Computed values

Si(100)-2×1:H, with a single H on every dimer atom, reaction Si-H* + SiCl4 → Si-SiCl3* + HCl, 1.18 nm² supercell
functional: r2SCAN+rVV10
remark: not checked against measurements; other bonds change too
reaction energy (from the separated reactants to the adsorbed products): 0.30 eV
reaction energy (from the separated reactants to the separated products): 0.47 eV
desorption energy of the gaseous product: 0.17 eV

fluorosilicate glass (SiOF) with 7% F (modelled as Si36F8O68), reaction Si-F + HF → Si-F + HF of one molecule with one Si-F bond, mean over 3 typical bonds
functional: r2SCAN on r2SCAN+rVV10 geometries
remark: the same calculation in r2SCAN+rVV10 missed its lab check on reaction energies; the glass is a bond-switching model; an exchange, so it measures only a rearrangement of the glass
reaction energy (from the free gas and the empty glass, with the by-product removed to the gas, negative if favourable): 0.00 eV

Al2O3 (amorphous, bare surface), reaction SiMe3(NMe2) → SiMe3* + NMe2* (SiMe3(NMe2) = (dimethylamino)trimethylsilane), 1.11 nm² supercell
functional: r2SCAN+rVV10
remark: not checked against measurements; one patch of a glass that a learned potential made
reaction energy (from the separated reactants to the adsorbed products): -2.17 eV

α-cristobalite SiO2(101) with 4.9 Q3 silanols (single Si-OH) per nm², reaction O-AlMe(OiPr)* → O-AlMe(OH)* + MeCH=CH2 (alkene elimination; following O-H* + AlMe2(OiPr) → O-AlMe(OiPr)* + CH4; the grafted Al is bonded to one O and one OH of the surface), 1.63 nm² surface cell
functional: HSE06-D3(BJ)//r2SCAN+rVV10
remark: not checked against measurements
reaction energy (to the separated products): 1.52 eV
reaction energy (to the separated products, at the best site found): 0.96 eV
reaction energy (to the adsorbed products, before desorption): 0.96 eV
desorption energy of the gaseous product: 0.56 eV

the reaction Ru(acac)(CO)2* → Ru(CO)2* + acac* on Al-terminated RuAl(100), acac: acetylacetonate
functional: rev-vdW-DF2
remark: this method puts whole depositions too far uphill
reaction energy (each species adsorbed separately): -0.17 eV

H/Si(110) surface, H-covered everywhere but the reaction site, reaction SnH3* → SnH* + H2(g) (elimination from an adsorbed fragment; the group's H leaves with one of its own H atoms) at two bonded surface atoms (Ge-SnH3 and Ge-H), 1.25 nm² surface cell
functional: ωB97M-V//r2SCAN+rVV10
remark: not checked against measurements; the surface rearranged as it relaxed
reaction energy (to the separated products): 0.72 eV
reaction energy (to the adsorbed products, before desorption): 0.65 eV
desorption energy of the gaseous product: 0.07 eV

cleavage of Al(CH3)2Br* into Al(CH3)Br* and CH3* on γ-TiAl(110) terminated by Al
functional: RPBE//rev-vdW-DF2
remark: this method puts whole depositions too far uphill
reaction energy (each species adsorbed separately): -0.15 eV

loss of one I atom from adsorbed MoO2I2 to the Mo(110) surface, leaving MoO2I* and I*
functional: rev-vdW-DF2
remark: this method puts whole depositions too far uphill; a bond is so stretched that an adsorbate may be little more than its pieces
reaction energy (each species adsorbed separately): -0.36 eV

amorphous Si3N4 with 4.3 NH2 and 4.3 NH per nm², reaction N-H* + Ru(tmm)(CO)3 → N-Ru(CO)3(tmm·H)* (Ru(tmm)(CO)3 = tricarbonyl(trimethylenemethane)ruthenium) at a full inhibitor layer of HCOOH (bound by HCOOH + NH2* → CHO2* + NH3; 4.3 per nm²), 1.16 nm² cell
functional: rev-vdW-DF2//r2SCAN+rVV10
remark: not checked against measurements; its edge-sharing tetrahedra may be unusually reactive; one patch of a glass that a learned potential made; the slab has a lower form
reaction energy (from the separated reactants to the adsorbed products): -0.01 eV

reaction CH3C(CH2)N* + O* → CH3C(CH)N* + OH* on the W(110) surface
functional: RPBE//rev-vdW-DF2
remark: not checked against measurements
reaction energy (each species adsorbed separately): 0.75 eV

H–N bond cleavage in adsorbed NH on Cu(111), leaving H* and N*
functional: r2SCAN+rVV10//rev-vdW-DF2
remark: not checked against measurements
reaction energy (each species adsorbed separately): 1.18 eV

splitting of surface-bound Ta(CH3)2(NH3)Cl2 into surface-bound Ta(CH3)(NH3)Cl2 and CH3 on the nitrogen-terminated (10-11) face of the epsilon phase of TaN
functional: optB88-vdW//rev-vdW-DF2
remark: this method puts whole depositions too far uphill
reaction energy (each species adsorbed separately): -0.64 eV

pristine TiN(100), reaction Mo(cht)(CO)3 → Mo(cht)(CO)2* + CO* (Mo(cht)(CO)3 = tricarbonyl(cycloheptatriene)molybdenum), 1.16 nm² supercell
functional: RPBE//r2SCAN+rVV10
remark: not checked against measurements
reaction energy (from the separated reactants to the adsorbed products, with the surface annealed): 0.30 eV

the reaction CHOH* → HCO* + H* on Al/Rh-terminated RhAl(110)
functional: RPBE//rev-vdW-DF2
remark: not checked against measurements
reaction energy (each species adsorbed separately): -0.61 eV

reaction cyclo[CH(Si)CHCHCHCH]* → (Cp)* + Si* on Si-terminated Mo3Si(110)
functional: r2SCAN+rVV10//rev-vdW-DF2
remark: not checked against measurements
reaction energy (each species adsorbed separately): -0.38 eV

clean (001) surface of In0.5Ga0.5As in the c(4×4)β structure, reaction 2 As (top layer) → As2(g) + a dimer vacancy (desorption of a group V dimer) at the two atoms of one dimer (bare As and bare As), middle dimer in its block, cell area 1.38 nm²
functional: HSE06-D3(BJ)//r2SCAN+rVV10
remark: not checked against measurements; for the first to leave a perfect terrace; one random arrangement of the alloy
reaction energy (to the separated products): 4.27 eV

the reaction CH3CCHC* → CH2CCHC* + H* on Co/Si-terminated CoSi(100)
functional: RPBE//rev-vdW-DF2
remark: not checked against measurements
reaction energy (each species adsorbed separately): 0.60 eV

Ru (0001), bare, reaction Ru(tmm)(CO)3 → Ru(tmm)(CO)2* + CO* (Ru(tmm)(CO)3 = tricarbonyl(trimethylenemethane)ruthenium) at a full inhibitor layer of pentanenitrile (bound by BuCN → C5H8N* + ½ H2; 2.5 per nm²), 1.57 nm² supercell
functional: optB88-vdW//r2SCAN+rVV10
remark: not checked against measurements; the inhibitors move aside, over an unknown barrier
reaction energy (from the separated reactants to the adsorbed products): -0.50 eV

the reaction Ir(acac)* + H* → Ir* + Hacac* on Ir(111), Hacac: acetylacetone (enol), acac: acetylacetonate
functional: r2SCAN+rVV10//rev-vdW-DF2
remark: this method puts whole depositions too far uphill
reaction energy (each species adsorbed separately): 0.69 eV

amorphous HfO2 with 6.7 OH/nm², reaction O-[C3H9Si]* + Hf(NMe2)4 → O-Hf(NMe2)3* + [C3H9Si]NMe2 (Hf(NMe2)4 = tetrakis(dimethylamido)hafnium) at a full inhibitor layer of (diethylamino)trimethylsilane (bound by SiMe3(NEt2) + H* → SiC3H9* + C4H11N; 2.5 per nm²), less one molecule per cell,, 1.19 nm² supercell
functional: optB88-vdW//r2SCAN+rVV10
remark: not checked against measurements; one patch of a glass that a learned potential made; other bonds change too
reaction energy (from the separated reactants to the adsorbed products): -1.55 eV
reaction energy (from the separated reactants to the separated products): -0.52 eV

the reaction SiH2F* → SiHF* + H* on Si-terminated PtSi(011) (axes b < a < c)
functional: optB88-vdW//rev-vdW-DF2
remark: not checked against measurements
reaction energy (each species adsorbed separately): -0.31 eV

the reaction SiH3F* → SiH2F* + H* on Ru/Si-terminated CsCl-type RuSi(110)
functional: optB88-vdW//rev-vdW-DF2
remark: not checked against measurements
reaction energy (each species adsorbed separately): 0.01 eV

elementary step P2* → 2 P* on Al3Sc(111) with mixed Al/Sc termination
functional: RPBE//rev-vdW-DF2
remark: not checked against measurements
reaction energy (each species adsorbed separately): -0.54 eV

4H-SiC(0001), with one OH on each top Si atom, reaction O-H* + SiMe3(NMe2) → O-SiMe3* + HNMe2 (SiMe3(NMe2) = (dimethylamino)trimethylsilane), 0.98 nm² cell
functional: ωB97M-V//r2SCAN+rVV10
remark: not checked against measurements; on the hexagonally stacked one of this polytype's two terraces
reaction energy (from the separated reactants to the adsorbed products): -0.88 eV
reaction energy (from the separated reactants to the separated products): -0.47 eV
desorption energy of the gaseous product: 0.42 eV

HCHO* → HCO* + H* on the Al-terminated θ-CuAl2(001) surface
functional: RPBE//rev-vdW-DF2
remark: not checked against measurements
reaction energy (each species adsorbed separately): 0.61 eV

elementary step MoH* + H* → Mo* + H2* on Mo5Si3(110) with Si termination
functional: RPBE//rev-vdW-DF2
remark: this method puts whole depositions too far uphill
reaction energy (each species adsorbed separately): 0.90 eV

O–Si bond cleavage in adsorbed SiO on Rh(211), leaving O* and Si*
functional: optB88-vdW//rev-vdW-DF2
remark: not checked against measurements
reaction energy (each species adsorbed separately): 0.29 eV

AlN(10-10), with one NH2 on each top Al and one H on each top N, reaction N-H* + HfCl4 → N-HfCl3* + HCl (first ligand exchange), 0.93 nm² cell
functional: r2SCAN+rVV10
remark: not checked against measurements; other bonds change too
reaction energy (from the separated reactants to the separated products): -0.45 eV
reaction energy (from the separated reactants to the adsorbed products, before desorption): -1.72 eV
desorption energy of the gaseous product: 1.27 eV

dissociation of adsorbed SiFI into adsorbed SiF and I on the Ni/Si-terminated NiSi(111) surface
functional: rev-vdW-DF2
remark: not checked against measurements; the surface itself rearranges; an adsorbate has partly split
reaction energy (each species adsorbed separately): -0.70 eV

SiHF2_ads → SiF2_ads + H_ads on silicon-terminated tetragonal MoSi2(112)
functional: RPBE//rev-vdW-DF2
remark: not checked against measurements
reaction energy (each species adsorbed separately): -0.01 eV

amorphous-phase Si2N2O, reaction Si-O + HBr → Si-Br + H-O of one molecule with one Si-O bond, mean of representative bonds, n = 3
functional: PBE0-D3(BJ) on r2SCAN+rVV10 geometries
remark: the same calculation in r2SCAN+rVV10 missed its lab check on reaction energies; a learned potential made the glass; many such bonds gave no path; at some sites the attacked bond doesn't fully break
reaction energy (from the free gas and the empty glass, negative if favourable): 1.69 eV

elementary step SiH3Cl* → SiH2Cl* + H* on the Si-terminated (210) surface of HfSi (cell with b < c < a)
functional: r2SCAN+rVV10//rev-vdW-DF2
remark: not checked against measurements
reaction energy (each species adsorbed separately): 0.07 eV